perfect crystal of fcc Cu, pulled normal to (55-1) at 0 K with the lateral lattice held and no shear, in its smallest cell, which allows no slip, tension positive by r2SCAN → normal traction at 0% strain 0.1 GPa, normal traction at 3% strain 6.3 GPa, normal traction at 6% strain 11.3 GPa, normal traction at 9% strain 15.1 GPa, normal traction at 12% strain 17.9 GPa, normal traction at 15% strain 19.5 GPa
a perfect crystal of hcp Ru, pulled normal to (11-21) at 0 K with the lateral lattice held and no shear, in its smallest cell, which allows no slip, tension positive by RPBE → normal traction at 0% strain 0.0 GPa, normal traction at 3% strain 14.1 GPa, normal traction at 6% strain 24.6 GPa, normal traction at 9% strain 32.1 GPa, normal traction at 12% strain 37.1 GPa, normal traction at 15% strain 40.2 GPa
the (112)[1-10] symmetric tilt grain boundary in C11b MoSi2, pulled along its normal at 0 K with the lateral lattice held, 42-site bicrystal 4.5 Å across at its narrowest with boundaries 14 Å apart, 450 eV cutoff, strain counted from the clean bicrystal's length, tension positive by PBEsol → normal traction at 0% strain 0.3 GPa, normal traction at 3% strain 11.1 GPa, normal traction at 6% strain 19.1 GPa, normal traction at 9% strain 24.2 GPa, normal traction at 12% strain 26.4 GPa, normal traction at 13.5% strain 27.0 GPa